Calculated properties

RaMnO2 in Cmcm, orthorhombic by r2SCAN+rVV10 => calculated band gap E_g 0.0 eV
CuCr2Se3Cl in P41, tetragonal by r2SCANh => calculated band gap E_g 1.2 eV
Mg5Pd3Bi in P63/mcm by DFT-PBE => calculated band gap E_g 0.0 eV
PbGeF8 in R-3 by DFT-r2SCAN => calculated band gap E_g 3.2 eV